{"compound": "SbSe₂", "space_group": "#36", "method": "Boltzmann equation in r²SCAN+rVV10", "mean width of the phonons, as a share of their frequency, at 300 K by the Boltzmann equation in r2SCAN [%]": 8.23}
{"compound": "Li₂CaBr₄", "space_group": "#65", "system": "temperature: 300", "method": "Boltzmann equation in r²SCAN", "mean width of the phonons, as a share of their frequency, at 300 K by the Boltzmann equation in r2SCAN [%]": 68.73}
{"compound": "Sn₂Te₃", "space_group": "#166", "method": "Boltzmann equation in r²SCAN+rVV10", "mean width of the phonons, as a share of their frequency, at 300 K by the Boltzmann equation in r2SCAN [%]": 2.07}
{"compound": "Cu₃AlSe₄", "space_group": "#121", "system": "temperature: 300, grain: 1", "method": "Boltzmann equation in r²SCAN", "mean width of the phonons, as a share of their frequency, at 300 K by the Boltzmann equation in r2SCAN [%]": 1.17, "share of the lattice thermal conductivity that is tunnelling between modes at 300 K by the Boltzmann equation in r2SCAN [%]": 1.20}
{"compound": "NaAcS₂", "space_group": "#141", "method": "Boltzmann equation in r²SCAN", "mean width of the phonons, as a share of their frequency, at 300 K by the Boltzmann equation in r2SCAN [%]": 10.38}
{"compound": "KBS2", "space_group": "R-3c", "method": "Boltzmann equation in r²SCAN", "mean width of the phonons, as a share of their frequency, at 300 K by the Boltzmann equation in r2SCAN [%]": 11.84}
{"compound": "HgIn₆Te₄", "space_group": "#2", "method": "Boltzmann equation in r²SCAN+rVV10", "mean width of the phonons, as a share of their frequency, at 300 K by the Boltzmann equation in r2SCAN [%]": 17.34}
{"compound": "CaAsP2", "space_group": "P-1", "system": "temperature: 300", "method": "Boltzmann equation in r²SCAN", "mean width of the phonons, as a share of their frequency, at 300 K by the Boltzmann equation in r2SCAN [%]": 1.63, "share of the lattice thermal conductivity that is tunnelling between modes at 300 K by the Boltzmann equation in r2SCAN [%]": 3.15}
{"compound": "Tl₂BeGeTe₄", "space_group": "#121", "method": "Boltzmann equation in r²SCAN+rVV10", "mean width of the phonons, as a share of their frequency, at 300 K by the Boltzmann equation in r2SCAN [%]": 11.81}
{"compound": "Na₃GeTe₃", "space_group": "#14", "method": "Boltzmann equation in r²SCAN", "mean width of the phonons, as a share of their frequency, at 300 K by the Boltzmann equation in r2SCAN [%]": 15.83}
{"compound": "LaGaTe2", "space_group": "P21/m", "method": "Boltzmann equation in r²SCAN", "mean width of the phonons, as a share of their frequency, at 300 K by the Boltzmann equation in r2SCAN [%]": 11.53}
{"compound": "Na₃BS₃", "space_group": "#15", "method": "Boltzmann equation in r²SCAN", "mean width of the phonons, as a share of their frequency, at 300 K by the Boltzmann equation in r2SCAN [%]": 23.00}
{"compound": "K₂AuSb", "space_group": "#63", "method": "Boltzmann equation in r²SCAN", "mean width of the phonons, as a share of their frequency, at 300 K by the Boltzmann equation in r2SCAN [%]": 8.25}
{"compound": "Ag₂ICl₂", "space_group": "#71", "method": "Boltzmann equation in r²SCAN", "mean width of the phonons, as a share of their frequency, at 300 K by the Boltzmann equation in r2SCAN [%]": 9.96}
{"compound": "LiSmMo2O8", "space_group": "P1", "system": "temperature: 300", "method": "Boltzmann equation in r²SCAN", "mean width of the phonons, as a share of their frequency, at 300 K by the Boltzmann equation in r2SCAN [%]": 33.93}
{"compound": "CrGeO₄", "space_group": "#65", "system": "temperature: 300", "method": "Boltzmann equation in r²SCAN", "mean width of the phonons, as a share of their frequency, at 300 K by the Boltzmann equation in r2SCAN [%]": 1.21, "share of the lattice thermal conductivity that is tunnelling between modes at 300 K by the Boltzmann equation in r2SCAN [%]": 1.13}
{"compound": "Ba₃CrO₆", "space_group": "#36", "method": "Boltzmann equation in r²SCAN", "mean width of the phonons, as a share of their frequency, at 300 K by the Boltzmann equation in r2SCAN [%]": 16.93}
{"compound": "HfMoC₂", "space_group": "#194", "system": "temperature: 300, grain: 20", "method": "Boltzmann equation in r²SCAN", "mean width of the phonons, as a share of their frequency, at 300 K by the Boltzmann equation in r2SCAN [%]": 0.21, "share of the lattice thermal conductivity that is tunnelling between modes at 300 K by the Boltzmann equation in r2SCAN [%]": 0.11}
{"compound": "Ni₂SbTe", "space_group": "#187", "system": "temperature: 300", "method": "Boltzmann equation in r²SCAN", "mean width of the phonons, as a share of their frequency, at 300 K by the Boltzmann equation in r2SCAN [%]": 2.63, "share of the lattice thermal conductivity that is tunnelling between modes at 300 K by the Boltzmann equation in r2SCAN [%]": 3.86}
{"compound": "CsNaGa₂H₈", "space_group": "#148", "method": "Boltzmann equation in r²SCAN", "mean width of the phonons, as a share of their frequency, at 300 K by the Boltzmann equation in r2SCAN [%]": 30.00}
{"compound": "CaInBr₃", "space_group": "#63", "method": "Boltzmann equation in r²SCAN", "mean width of the phonons, as a share of their frequency, at 300 K by the Boltzmann equation in r2SCAN [%]": 36.70}
{"compound": "Cd₂SbBr", "space_group": "#122", "method": "Boltzmann equation in r²SCAN", "mean width of the phonons, as a share of their frequency, at 300 K by the Boltzmann equation in r2SCAN [%]": 15.70}
{"compound": "InSbTe₃", "space_group": "#11", "system": "temperature: 300", "method": "Boltzmann equation in r²SCAN+rVV10", "mean width of the phonons, as a share of their frequency, at 300 K by the Boltzmann equation in r2SCAN [%]": 3.70, "share of the lattice thermal conductivity that is tunnelling between modes at 300 K by the Boltzmann equation in r2SCAN [%]": 11.74}
{"compound": "SiTe", "space_group": "#160", "system": "temperature: 300", "method": "Boltzmann equation in r²SCAN+rVV10", "mean width of the phonons, as a share of their frequency, at 300 K by the Boltzmann equation in r2SCAN [%]": 2.04, "share of the lattice thermal conductivity that is tunnelling between modes at 300 K by the Boltzmann equation in r2SCAN [%]": 1.56}